Calculated properties

Compound & Symmetry & Case & Functional & Remark & Result \\
\hline
Ti5Co6Ni & #71 & at 1.5 GPa & DFT (r2SCAN) & - & DOS near EF (about ±0.4 eV) 0.732 states/eV per atom \\
CaY2Au2AgIn3 & #46 & - & DFT (r2SCAN) & - & DOS near EF (about ±0.4 eV) 0.432 states/eV per atom; energy per atom referenced to the Amm2 atomic arrangement -4.614 meV per atom \\
Ag3ZrSe4 & #42 & - & DFT (r2SCAN) & - & DOS near EF (about ±0.4 eV) 0.630 states/eV per atom \\
MoAu5 & P2/m & -0.8% biaxial strain in the (001) plane & hybrid DFT (HSE06) & - & DOS near EF (about ±0.4 eV) 0.328 states/eV per atom; maximum site-projected spin moment 2.741 μ_B \\
NiGe2 & #64 & applied [100]–[010] shear of +0.75% & DFT (PBEsol) & - & DOS near EF (about ±0.4 eV) 0.369 states/eV per atom; E_strained − E_unstrained 0.087 meV per atom; shear stress 0.280 GPa \\
PuB12 & #225 & - & DFT-LDA & - & DOS near EF (about ±0.4 eV) 0.290 states/eV per atom; degree of spin polarisation around EF 31.19 %; maximum site-projected spin moment 4.173 μ_B \\
Ti4Ru2Fe4Ir2Zn3Ga & #42 & - & GAM & doubtful & DOS near EF (about ±0.4 eV) 0.967 states/eV per atom; degree of spin polarisation around EF -54.87 %; maximum site-projected spin moment 2.446 μ_B \\
Au2Cu & #69 & chemically ordered, I4mm & WC & - & DOS near EF (about ±0.4 eV) 0.288 states/eV per atom \\
Sn6Cd2TeSe7 & I4/mmm & on the lattice of Sn6Ge2TeSe7 & TASK & - & DOS near EF (about ±0.4 eV) 0.097 states/eV per atom \\
VCoGe & P4/nmm & - & LAK & - & DOS near EF (about ±0.4 eV) 0.373 states/eV per atom \\
Y5O7 & #12 & [010] axis strained uniaxially by +3% & WC & - & DOS near EF (about ±0.4 eV) 0.155 states/eV per atom \\
Nb3Mo2WC2N4 & #8 & - & AM05 & - & DOS near EF (about ±0.4 eV) 0.304 states/eV per atom \\
W3InO9 & #183 & - & rVV10+SOC & - & DOS near EF (about ±0.4 eV) 0.189 states/eV per atom \\
BaPtGe & #198 & (001) biaxial strain, ε∥ = -3%, ε⊥ = 0 & DFT (r2SCAN) & - & DOS near EF (about ±0.4 eV) 0.266 states/eV per atom; E_strained − E_unstrained 26.64 meV per atom; ⟨σ∥⟩ (tension positive) -5.644 GPa \\
TaVPd10 & #12 & - & DFT (PBEsol) & - & DOS near EF (about ±0.4 eV) 0.806 states/eV per atom; degree of spin polarisation around EF 17.77 %; maximum site-projected spin moment 0.884 μ_B \\
TaV3Co4Si4 & Pm & - & DFT (r2SCAN) & - & DOS near EF (about ±0.4 eV) 0.583 states/eV per atom \\
delta-MoN & P63mc & at 10 GPa & DFT (r2SCAN) & - & DOS near EF (about ±0.4 eV) 0.361 states/eV per atom \\
Al7P2N3Sb2 & #8 & - & DFT (PBEsol) & - & DOS near EF (about ±0.4 eV) 0.140 states/eV per atom \\
MnAg5Al & #123 & - & DFT (PBEsol) & - & DOS near EF (about ±0.4 eV) 0.436 states/eV per atom; maximum zone-centre phonon frequency ω_max of the modelled cell 289.0 cm⁻¹; maximum site-projected spin moment 4.224 μ_B \\
BaCaCu8P4 & C2/m & +1.5% biaxial strain in the (100) plane & DFT (PBEsol) & - & DOS near EF (about ±0.4 eV) 0.348 states/eV per atom; E_strained − E_unstrained 3.182 meV per atom; ⟨σ∥⟩ (tension positive) 2.269 GPa \\
V6AlGa & #115 & (001) biaxial strain, ε∥ = -1.5%, ε⊥ = 0 & DFT (r2SCAN) & - & DOS near EF (about ±0.4 eV) 1.173 states/eV per atom; degree of spin polarisation around EF -11.15 %; maximum site-projected spin moment 0.588 μ_B \\
Zr4Ir4Si3Ge & #6 & -4.5% axial strain along [100] at fixed cross-section & DFT (r2SCAN) & - & DOS near EF (about ±0.4 eV) 0.507 states/eV per atom; E_strained − E_unstrained 37.63 meV per atom; uniaxial stress (+ tensile, − compressive) -17.21 GPa \\
Au6Sn2Bi3Sb & #38 & - & DFT (r2SCAN) & - & DOS near EF (about ±0.4 eV) 0.416 states/eV per atom \\
Zr3Ni4Ge2Si2 & Immm & - & hybrid DFT (HSE06) & - & DOS near EF (about ±0.4 eV) 0.270 states/eV per atom \\
Pd5Ga & Pmmn & - & hybrid DFT (HSE06) & - & DOS near EF (about ±0.4 eV) 0.615 states/eV per atom \\
V4Nb2MoWTe16 & Amm2 & - & r²SCAN+rVV10 & - & DOS near EF (about ±0.4 eV) 0.394 states/eV per atom; degree of spin polarisation around EF 16.05 %; maximum site-projected spin moment 1.293 μ_B \\
Fe2Co7Pt3 & Cm & -3% biaxial strain in the (001) plane & DFT (PBEsol) & - & DOS near EF (about ±0.4 eV) 1.072 states/eV per atom; degree of spin polarisation around EF -40.40 %; maximum site-projected spin moment 2.651 μ_B; E_strained − E_unstrained 32.17 meV per atom; ⟨σ∥⟩ (tension positive) -15.52 GPa \\
Co4CuSe8 & #216 & (111) biaxial strain, ε∥ = +1%, ε⊥ = 0 & DFT (PBEsol) & - & DOS near EF (about ±0.4 eV) 0.566 states/eV per atom; E_strained − E_unstrained 1.588 meV per atom; ⟨σ∥⟩ (tension positive) 1.446 GPa \\
NbMoSe4 & #160 & at 4 GPa & BEEF-vdW & - & DOS near EF (about ±0.4 eV) 0.382 states/eV per atom \\
Fe8S4TeSe3 & #107 & - & vdW-DF-cx & - & DOS near EF (about ±0.4 eV) 0.738 states/eV per atom \\
BiTe & #194 & - & DFT (r2SCAN) & - & DOS near EF (about ±0.4 eV) 0.611 states/eV per atom; total energy with respect to the NaCl-type structure 59.52 meV per atom \\
Ba4BiO6 & R-3c & - & BLYP & - & DOS near EF (about ±0.4 eV) 0.236 states/eV per atom \\